Calculated properties

GGA-PBEsol gives monoclinic K3AsP2 (C2/c, monoclinic) ([100] axis strained by +1.6%, remaining dimensions unchanged) a ⟨dNN⟩ of 2.741 Å, a distance from potassium to the closest atom in its first coordination shell of 3.235 Å and a first-shell K bond distance (max.) of 3.669 Å.

GGA-PBEsol predicts that Mn2RuZnC (P4/mmm) (on the lattice of Mn2CoZnC) has a ⟨dNN⟩ of 2.032 Å and a Ru-site bond length averaged over the 2 nearest neighbours of 1.853 Å.

r2SCAN+D3(BJ) predicts that monoclinic ZrTaSn2S8 (P2/m, monoclinic) (in the ZrTaSn2Se8 lattice) has a ⟨dNN⟩ of 2.542 Å and a S-site bond length averaged over the 3 nearest neighbours of 2.596 Å.

HSE06 hybrid DFT gives tetragonal ordered Mg0.5Cd0.5Se (I-42d, tetragonal) (in the MgHgSe2 lattice) a ⟨dNN⟩ of 2.605 Å and a Cd-site bond length averaged over the 4 nearest neighbours of 2.666 Å.

r2SCAN meta-GGA predicts that orthorhombic ordered In0.25Ga0.75As0.25Sb0.75 (Pmm2, orthorhombic) (in the InAl3AsSb3 lattice) has a ⟨dNN⟩ of 2.633 Å and a Ga-site bond length averaged over the 4 nearest neighbours of 2.622 Å.

r2SCAN meta-GGA predicts that rhombohedral In6WO12 (R-3, rhombohedral) (under +1.8% shear between [1-100] and [0001]) has a ⟨dNN⟩ of 2.024 Å, a distance from tungsten to the closest atom in its first coordination shell of 1.928 Å and a first-shell W bond distance (max.) of 1.939 Å.

GGA-PBEsol gives tetragonal Nb4CrMoB4 (P4/m, tetragonal) (in the Nb4CrFeB4 lattice) a ⟨dNN⟩ of 2.152 Å and a Mo-site bond length averaged over the 12 nearest neighbours of 2.608 Å.

r2SCAN meta-GGA predicts that rhombohedral Tl4SnSe8 (R3m, rhombohedral) (in the In4SnSe8 lattice) has a ⟨dNN⟩ of 2.672 Å and a first-shell ⟨d⟩ at the Tl site of 2.779 Å.

r2SCAN meta-GGA gives ε-Ag3Sn (Pmmn, orthorhombic) (+2% (100) biaxial strain, out-of-plane dimension fixed) a ⟨dNN⟩ of 2.974 Å, a distance from tin to the closest atom in its first coordination shell of 2.991 Å and a first-shell Sn bond distance (max.) of 3.088 Å.

r2SCAN+D3(BJ) predicts that monoclinic Hf3S3Se2Te (Cm, monoclinic) (in the Mo3S3Se2Te lattice) has a ⟨dNN⟩ of 2.503 Å and a Hf-site bond length averaged over the 6 nearest neighbours of 2.578 Å.

HSE06 hybrid DFT gives rhombohedral Sc6WO12 (R-3, rhombohedral) (+2.4% (0001) biaxial strain, out-of-plane dimension fixed) a ⟨dNN⟩ of 2.024 Å, a distance from oxygen to the closest atom in its first coordination shell of 1.930 Å and a first-shell O bond distance (max.) of 2.271 Å.

HSE06 hybrid DFT predicts that a freestanding sheet of GaB3N2P2 (εyy = +2%, other strain components zero, y in-plane and ⊥ shortest lattice vector) has a ⟨dNN⟩ of 1.619 Å, a separation of the outermost nuclei along the surface normal of 3.319 Å, a distance from nitrogen to the closest atom in its first coordination shell of 1.377 Å and a first-shell N bond distance (max.) of 1.429 Å.

GGA-PBEsol predicts that monoclinic IrNi5 (C2/m, monoclinic) ([001] axis strained by +1.6%, remaining dimensions unchanged) has a ⟨dNN⟩ of 2.493 Å, a distance from iridium to the closest atom in its first coordination shell of 2.502 Å and a first-shell Ir bond distance (max.) of 2.543 Å.

r2SCAN meta-GGA gives triclinic Al5GaAs5Se (P1, triclinic) (in the ScAl5As5Se lattice) a ⟨dNN⟩ of 2.611 Å and a Ga-site bond length averaged over the 6 nearest neighbours of 2.719 Å.

r2SCAN meta-GGA predicts that triclinic ordered Sc0.4In0.2Al0.4N (P-1, triclinic) (in the Sc2InGa2N5 lattice) has a ⟨dNN⟩ of 2.098 Å and an Al-site bond length averaged over the 6 nearest neighbours of 2.159 Å.

r2SCAN+D3(BJ) gives trigonal Hf2Sn3S4Se6 (P3m1, trigonal) (+1.5% (0001) biaxial strain, out-of-plane dimension fixed) a ⟨dNN⟩ of 2.646 Å, a distance from hafnium to the closest atom in its first coordination shell of 2.574 Å and a first-shell Hf bond distance (max.) of 2.674 Å.

r2SCAN meta-GGA predicts that alpha-Y2Si2O7 ([001] axis strained by +1%, remaining dimensions unchanged) has a ⟨dNN⟩ of 1.735 Å, a distance from yttrium to the closest atom in its first coordination shell of 2.196 Å and a first-shell Y bond distance (max.) of 2.838 Å.

r2SCAN+rVV10 gives 2H-WSe2 (P63/mmc) (+1.12% shear strain between [1-100] and [11-20]) a ⟨dNN⟩ of 2.530 Å, a distance from tungsten to the closest atom in its first coordination shell of 2.530 Å and a first-shell W bond distance (max.) of 2.539 Å.

r2SCAN meta-GGA predicts that tetragonal Co3Pd2Si5 (P4/mmm, tetragonal) (in the Co3Ni2Si5 lattice) has a ⟨dNN⟩ of 2.380 Å and a Pd-site bond length averaged over the 8 nearest neighbours of 2.541 Å.

GGA-PBEsol gives monoclinic FeCu2 (P2_1/m, monoclinic) (under +1.5% shear between [100] and [010]) (remark: not the ground state) a ⟨dNN⟩ of 2.487 Å, a distance from copper to the closest atom in its first coordination shell of 2.495 Å and a first-shell Cu bond distance (max.) of 2.576 Å.

GGA-PBEsol predicts that tetragonal MnFePtNi9 (P4mm, tetragonal) (-3.6% (001) biaxial strain, out-of-plane dimension fixed) has a ⟨dNN⟩ of 2.409 Å, a distance from nickel to the closest atom in its first coordination shell of 2.403 Å and a first-shell Ni bond distance (max.) of 2.524 Å.

HSE06 hybrid DFT predicts that rhombohedral Lu6MoO12 (R-3, rhombohedral) (in the Sc6MoO12 lattice) has a ⟨dNN⟩ of 1.997 Å and a Lu-site bond length averaged over the 6 nearest neighbours of 2.159 Å.

HSE06 hybrid DFT gives cubic Ca3GeO5 (P-43m, cubic) (in the Sr3GeO5 lattice) a ⟨dNN⟩ of 2.121 Å and a Ca-site bond length averaged over the 6 nearest neighbours of 2.567 Å.

HSE06 hybrid DFT gives trigonal Mg2PbZnS4 (P3m1, trigonal) (in the Mg2HgZnS4 lattice) a ⟨dNN⟩ of 2.407 Å and a Pb-site bond length averaged over the 4 nearest neighbours of 2.758 Å.

r2SCAN meta-GGA predicts that monoclinic ordered In2Al0.5Ga2.5As4Bi (C2, monoclinic) (under +2.25% shear between [010] and [100]) has a ⟨dNN⟩ of 2.539 Å, a distance from arsenic to the closest atom in its first coordination shell of 2.484 Å and a first-shell As bond distance (max.) of 2.647 Å.

r2SCAN meta-GGA predicts that hexagonal HfV6P4 (P-6m2, hexagonal) (in the HfCr6P4 lattice) has a ⟨dNN⟩ of 2.346 Å and a first-shell ⟨d⟩ at the V site of 2.490 Å.

r2SCAN meta-GGA predicts that rhombohedral V4WC4N (R-3m, rhombohedral) (in the Ti4WC4N lattice) has a ⟨dNN⟩ of 2.140 Å and a V-site bond length averaged over the 6 nearest neighbours of 2.148 Å.

GGA-PBEsol gives CsTmS2 (R-3m) (+2% biaxial strain in the (0001) plane, other dimensions held) a ⟨dNN⟩ of 2.932 Å, a distance from cesium to the closest atom in its first coordination shell of 3.468 Å and a first-shell Cs bond distance (max.) of 3.468 Å.

r2SCAN meta-GGA gives rhombohedral ordered Sc0.6In0.2Al0.2N (R3m, rhombohedral) (+1.5% (10-10) biaxial strain, out-of-plane dimension fixed) a ⟨dNN⟩ of 2.220 Å, a distance from indium to the closest atom in its first coordination shell of 2.310 Å and a first-shell In bond distance (max.) of 2.320 Å.

r2SCAN meta-GGA gives orthorhombic ordered Mg0.5Zn0.5Ga2O4 (Amm2, orthorhombic) (in the MgZnAl4O8 lattice) a ⟨dNN⟩ of 1.918 Å and a Ga-site bond length averaged over the 6 nearest neighbours of 1.945 Å.

r2SCAN meta-GGA predicts that monoclinic Zr4Co3NiSi4 (Pm, monoclinic) (under +2.25% shear between [010] and [001]) has a ⟨dNN⟩ of 2.440 Å, a distance from nickel to the closest atom in its first coordination shell of 2.318 Å and a first-shell Ni bond distance (max.) of 2.533 Å.

r2SCAN meta-GGA predicts that hexagonal AlSn (P-6m2, hexagonal) (in the InSn lattice) has a ⟨dNN⟩ of 2.964 Å and an Al-site bond length averaged over the 12 nearest neighbours of 3.079 Å.